Computed values

MgFe2(PO4)2(OH)2·8H2O [P-1] by r2SCAN+U -> bulk modulus B 54 GPa
Tl2ThTe3 [C2/m] by r2SCAN+rVV10 shifted to the HSE06 gap -> calculated offset of the absorption onset above the band gap 0.55 eV, direct absorption onset at α = 10 μm⁻¹ 2.51 eV, α_dir(589 nm) 0.00 per μm, limiting efficiency of a 0.5-micrometre-thick solar cell based on the direct absorption spectrum 11.9 %
BaSr6Ag2 [C2/m] by DFT-r2SCAN -> heat of formation -0.08 eV atom⁻¹
CaYAsSe [R3m] by r2SCAN+rVV10 -> bulk modulus B 64 GPa
Sr2Ni3Zn2 [C2/m] by DFT-r2SCAN -> absorption cross section per unit volume of a small sphere in water from 400 to 700 nm 20 μm²/μm³, absorption cross section per unit volume of a small sphere in water from 700 to 1350 nm 5.5 μm²/μm³
ScMgFe4 [F-43m] by DFT-r2SCAN -> imaginary part of the interband dielectric function at 3 eV 13, imaginary part of the interband dielectric function at 5 eV 5.9
C12H10N2O5Pb [Cc] by r2SCAN+rVV10 -> second-order elastic constant C11 24.5 GPa, second-order elastic constant C12 15.9 GPa, second-order elastic constant C13 20.6 GPa, second-order elastic constant C22 24.8 GPa, second-order elastic constant C23 13.5 GPa, second-order elastic constant C33 36.2 GPa
Ti4Rh5Ga [P4/mmm] by DFT-r2SCAN -> ρλ figure of merit along the worst transport axis 106 ×10⁻¹⁶ Ω m²
Sc3SiN [Cmcm] by DFT-r2SCAN (remark: metallic, and in good metals electrons carry most of the heat) -> B/G 1.38, longitudinal speed of sound 7.94 km/s, shear sound velocity 4.82 km/s, average speed of sound 5.32 km/s, ΘD 623 K, κL,min 1.5 W/m-K
V3MoRu2 [P4/mmm] by DFT-r2SCAN -> mean atomic volume 13.7 Å³ per atom
TaMn3 [P3m1] by DFT-r2SCAN -> average Bader charge of Ta 0.62 e, average Bader charge of Mn -0.21 e
AgZn8Ga2 [C2/m] by DFT-r2SCAN -> average Bader volume per Ag atom 18.2 Å^3, average Bader volume per Zn atom 14.6 Å^3, average Bader volume per Ga atom 16.9 Å^3
Cs2NaAsO4 [P21/m] by DFT-r2SCAN -> number of electrons in occupied 2p states per O atom 5.1, normalized first moment of the occupied O 2p projected density of states about the VBM -1.41 eV
PtAuTeO6 [C2/c] by DFT-r2SCAN -> magnetization M 0.00 Bohr magnetons per atom
Er6Ni2Sn [Immm] by DFT-r2SCAN -> number of electrons in occupied 5d states per Er atom 2.1, occupied Er 5d band center relative to the Fermi level -1.74 eV, number of electrons in occupied 3d states per Ni atom 8.8, occupied Ni 3d band center relative to the Fermi level -2.19 eV, number of electrons in occupied 5s states per Sn atom 1.3, occupied Sn 5s band center relative to the Fermi level -7.90 eV
CsCr5Te8 [C2/m] by r2SCAN+rVV10 -> DOS at EF with SOC 0.24 per eV per atom
TlCo2SnCl8 [R-3] by r2SCAN+U+rVV10 -> average Bader charge of Tl 0.82 e, average Bader charge of Co 1.21 e, average Bader charge of Sn 1.71 e, average Bader charge of Cl -0.62 e
C12H14ClN5O4 [P-1] by r2SCAN+rVV10 -> n-type DOS effective mass 7.6 m0, NC (300 K) 5.2e+20 cm^-3, splitting between the lowest and second-lowest conduction bands 0.06 eV, mh 26 m0, density-of-states mass md* for holes 11 m0, effective valence band density of states (300 K) 8.8e+20 cm^-3
V2ZnAl [P4/mmm] by DFT-r2SCAN -> logarithmic volume derivative of the magnetic moment 1.86, bulk modulus (K) 118 GPa
Ca2Zn15Ga2 [R-3m] by DFT-r2SCAN -> nearest-neighbour Ga–Ga distance 2.55 angstrom, nearest-neighbour Zn–Zn distance 2.55 angstrom, nearest-neighbour Ca–Ga distance 3.09 angstrom
Ba3As2O6 [P-1] by DFT-r2SCAN -> average Bader charge of Ba 1.60 e, average Bader charge of As 1.64 e, average Bader charge of O -1.35 e
CoPtAsO6 [P-31c] by r2SCAN+U -> Fermi-level DOS projected onto Co 3d orbitals (per eV per Co atom) 0.39, Fermi-level DOS projected onto Pt 5d orbitals (per eV per Pt atom) 0.70, Fermi-level DOS projected onto As 4s orbitals (per eV per As atom) 0.007, Fermi-level DOS projected onto As 4p orbitals (per eV per As atom) 0.013, Fermi-level DOS projected onto O 2p orbitals (per eV per O atom) 0.33
Li3DySb2 [P-3m1] by DFT-r2SCAN -> electronic density of states at the Fermi level N(EF) 0.012 per eV per atom
Sr2PaNpO6 [P21/c] by r2SCAN+U -> absolute local spin moment on Np including SOC 3.25 Bohr magnetons, total spin moment (SOC included) 3.86 μB per formula unit